First-principles data

monoclinic hafnia in P2$_1$/c, complex formed by a substitutional niobium impurity at the hafnium site and an oxygen monovacancy, charge 0, spin 1/2, on the O site with 4 Hf at a mean 2.20 Å, about C1 symmetry, nucleus: Hf with 7 O at 2.04 to 2.24 Å, 3.4 Å from the atom with the most spin by DD-PBE0 on HSE06 geometries (remark: hardly checked against measurements for such a metal; the isotropic part lacks core polarization) → isotropic ¹⁷⁷Hf hyperfine coupling a 13.9 MHz, axial ¹⁷⁷Hf hyperfine coupling b (A∥ = a + 2b) 0.30 MHz